First-principles data

compound & system & method & remark & adsorption energy for molecular (undissociated) adsorption, negative if favorable [eV] \\
\hline
amorphous SiO$_{2}$ with a methylated surface, used as a model of SiOCH, having 2.8 Si-CH$_{3}$ and 1.4 OH per square nanometer & bis(cyclopentadienyl)ruthenium adsorbed on a full inhibitor layer of bis(dimethylamino)dimethylsilane (bound by SiMe2(NMe2)2 + H* → SiC4H12N* + C2H7N; 0.7 per nm²), simulation cell cross-section 1.45 nm² & HSE06-D3(BJ)//r²SCAN+rVV10 & not checked against measurements; one patch of a glass that a learned potential made; the slab may have a lower form & -0.71 \\